Computed values

crystal  symmetry  system  functional  remark  result  experiment
lithium zinc nitride (LiZnN)  -  (110) slab, thickness ≈ 10 Å  PBE  -  a 3.483 Å; b-axis lattice constant 4.926 Å; mean distance to the closest neighbouring atom 2.069 Å; thickness between the outermost atoms 9.466 Å  -
GeSb2Se2Te2  R3m  neutral Sb interstitial, 28-atom cell  r²SCAN+rVV10  -  theoretical HOMO-LUMO gap 0.000 eV  -
NiCu  Pm-3m  -  EAM (force field)  -  mean atomic volume 12.1 Å3/atom  -
In4AlGaAs6  Cm  -  PBEsol  -  calculated density 5.306 g/cm3; mean distance to the closest neighbouring atom 2.514 Å; a 7.283 Å; b-axis lattice constant 12.60 Å; unit-cell edge length c 7.282 Å; β (conventional cell) 109.6 °  -
FeTi2S4  C2/m  (001) surface plane, 10.0 Å thick layer  LDA  doubtful  average DOS within approximately ±0.2 eV of the Fermi level 0.521 states/eV per atom  -
MoSi2-type HfPd2  -  at a (001) biaxial strain of +2.4%  revPBE  -  average DOS within approximately ±0.4 eV of the Fermi level 0.537 states/eV per atom  -
IrGe  -  (001) slab, thickness ≈ 9 Å  PBEsol  -  a 3.561 Å; b-axis lattice constant 5.554 Å; mean distance to the closest neighbouring atom 2.453 Å; thickness between the outermost atoms 7.959 Å  -
Fe  Fm-3m  -  PBEsol  doubtful  νH 0.245; longitudinal wave velocity of the polycrystalline aggregate 7.858 km s⁻¹; transverse acoustic velocity vT in polycrystalline form 4.569 km s⁻¹; elastic-constant Debye temperature TD 703.9 K  Fe (Im-3m): Poisson's ratio 0.293 (293 K, soft), longitudinal speed of sound 5950 m/s (polycrystal, electrolytic), transverse speed of sound 3230 m/s, or 3.23 km/s (from measured elastic properties); Fe (α, bcc, Im-3m): Debye temperature 467 K
InGa2AlSb4  Pmm2  neutral In-on-Ga antisite (In_Ga) (site 2 of 2), simulation box of 32 atoms  PBE0  -  theoretical largest gap near EF 1.543 eV; theoretical HOMO-LUMO gap 1.543 eV  -
InAlSe2  Cm  -  HSE06@PBE  -  theoretical band gap 1.79 eV  -
HfZr2MoB8  Pmmm  neutral Mo-on-Zr antisite (site 1 of 2), 24-atom cell, from the pure elements  RPBE  doubtful: it includes the strain energy of another functional's geometry  energy of formation 2.05 eV  -
magnesium tantalate (MgTa2O6)  P4_2/mnm  (001) surface plane, 9.2 Å thick layer  PBE  doubtful: it includes the strain energy of another functional's geometry  E_surf 1.89 J m-2  -
germanium (Ge)  Ia-3  substitutional C atom (C_Ge), 1 of 32 replaced  LDA  -  average DOS within approximately ±0.4 eV of the Fermi level 0.218 states/eV per atom  -
Ga4Sc2AlInO12  P1  -  PBEsol  -  E_form -2.39 eV/atom  -
hexagonal perovskite cesium magnesium chloride  -  (11-20) surface plane, 7.4 Å thick layer  PET-MAD-S 1.6 (machine-learned potential)  -  E_surf 0.19 J m-2  -
α-platinum dioxide  P-3m1  two-dimensional structure, 2-layer stack  HSE06@PBE  -  CBM depth below vacuum 5.00 eV  -